Computed values

crystal	space group	case	method	remark	result
2H-BaNiO3	P63/mmc	Au substituting for Ni, 1 in 6	GGA-PBEsol	-	total magnetic moment per cell 1 μ_B; largest atomic spin magnetic moment 0.264 μ_B
monoclinic Si₂CN₄	Pc	germanium on the nitrogen site (3-fold site), on 1 of 16 sublattice sites	WC	-	total magnetic moment per cell 1 μ_B; largest atomic spin magnetic moment 0.632 μ_B
cubic indium mononitride	-	gold on the indium site, on 1 of 27 sublattice sites	GGA-PBEsol	-	total magnetic moment per cell 2 μ_B; largest atomic spin magnetic moment 0.463 μ_B
KNa2BiBr6	R3	neutral K interstitial, 30-atom cell	PBEsol+SOC	doubtful: the moment doesn't fit the electron count, so bands are partly filled on this k-mesh	total magnetic moment per cell 0.510 μ_B; largest atomic spin magnetic moment 0.211 μ_B; largest orbital moment magnitude on any atom 0.073 μ_B